Computed values

TaNbSe2Te2 in P3m1
functional: r2SCAN
density of states within about 0.2 eV of the Fermi level: 0.890 states/eV per atom

Na6SbAsO8 in P23
functional: r2SCAN
volume: 14.3 Å³/atom

CuPt-ordered InP0.5As0.5
functional: PBEsol
remark: doubtful
elastic constant C44: 24.97 GPa
Poisson's ratio (Hill average): 0.294
Vickers hardness (empirical estimate): 4.265 GPa
longitudinal speed of sound in a polycrystal: 4.319 km/s
transverse speed of sound in a polycrystal: 2.331 km/s
elastic Debye temperature: 258.9 K

ordered AlP0.5As0.5 in R3m, in the Ga2PAs lattice
functional: PET-OMat-S+D3(BJ) (machine-learned potential)
lowest optical phonon at the zone centre (negative if imaginary): 81.65 cm⁻¹